Calculated properties

Within r2SCAN+rVV10, neutral interstitial O in tungsten diboride [R$\bar{3}$m, #166] (supercell size: 36 atoms, chemical potential limit: B-rich) is found to have a formation enthalpy of 1.01 eV.

A neutral N vacancy defect (next to 5 Cr and 1 Ta) in Ta$_2$NbCr$_5$N$_4$ [P4mm, #99] (48-atom supercell, referenced to the pure elements) was studied in PBEsol (remark: doubtful), where its formation enthalpy equals 2.34 eV.

A neutral B interstitial in TaWRu6 [P4/mmm] (32-atom cell, from the pure elements) was studied in HSE06 (remark: doubtful: it includes the strain energy of another functional's geometry), where its formation enthalpy equals -2.05 eV.

Neutral interstitial C in Y$_8$SbTe$_4$Se$_3$ [R$\bar{3}$m, #166] (32-atom supercell, referenced to the pure elements) was studied in SOGGA11 (remark: doubtful: it includes the strain energy of another functional's geometry), where its formation enthalpy equals 1.99 eV.

Within HSE06, a neutral Au vacancy in YRhAu2 [P4/mmm] (32-atom cell, from the pure elements) (remark: doubtful: it includes the strain energy of another functional's geometry) is found to have a formation enthalpy of 1.26 eV.

Within MACE-MPA-0 (machine-learned potential), a neutral Co vacancy (site 3 of 4) in Zr3Co8Ni [Cm] (36-atom cell, from the pure elements) is found to have a formation enthalpy of 1.91 eV.

Within vdW-DF2, a neutral Sr interstitial in SrMg$_2$Ti$_2$O$_7$ [Imm2, #44] (24-atom supercell, referenced to the pure elements) (remark: doubtful: it includes the strain energy of another functional's geometry) is found to have a formation enthalpy of 5.47 eV.

A neutral Ni vacancy in ScNi2P2 [P-3m1] (30-atom cell, from the pure elements) was studied in r²SCAN, where its formation enthalpy equals 1.67 eV.

A neutral S vacancy defect (site 1 of 2) in AgS$_2$ [P2/c, #13] (supercell size: 24 atoms, chemical potential limit: Ag-rich) was studied in HSE06 (remark: doubtful: it includes the strain energy of another functional's geometry), where its formation enthalpy equals 1.18 eV.

A neutral Ga-on-Ir antisite (5-fold site) in Y$_2$Ir$_3$GaSi$_4$ [P$\bar{4}$m2, #115] (30-atom supercell, referenced to the pure elements) was studied in PET-OMat-S (machine-learned potential), where its formation enthalpy equals 1.59 eV.

A neutral Ni vacancy defect in HfNi$_2$B$_2$ [I4/mmm, #139] (25-atom supercell, referenced to the pure elements) was studied in PET-OMat-S (machine-learned potential), where its formation enthalpy equals 2.28 eV.

A neutral As vacancy defect (site 3 of 5) in Ga$_4$BAs$_5$ [R3m, #160] (70-atom supercell, referenced to the pure elements) was studied in r2SCAN+D4 (remark: doubtful: it includes the strain energy of another functional's geometry), where its formation enthalpy equals 3.53 eV.

A neutral Ga vacancy defect (site 2 of 3) in Ga$_3$Al$_3$PAs$_5$ [P1, #1] (24-atom supercell, referenced to the pure elements) was studied in HSE06 (remark: doubtful: it includes the strain energy of another functional's geometry), where its formation enthalpy equals 4.14 eV.

Within r²SCAN, a neutral Pt vacancy defect (site 2 of 4) in Ca$_2$Pt$_7$GaSi$_3$ [I$\bar{4}$m2, #119] (26-atom supercell, referenced to the pure elements) is found to have a formation enthalpy of 2.59 eV.

A neutral Zr-on-Zn antisite in ZrCu$_9$Zn$_2$ [C2/m, #12] (36-atom supercell, referenced to the pure elements) was studied in vdW-DF3-opt1 (remark: doubtful: it includes the strain energy of another functional's geometry), where its formation enthalpy equals -1.21 eV.

A neutral P vacancy defect (site 2 of 2) in cadmium diphosphate [P$\bar{1}$, #2] (44-atom supercell, referenced to the pure elements) was studied in r²SCAN, where its formation enthalpy equals 11.55 eV.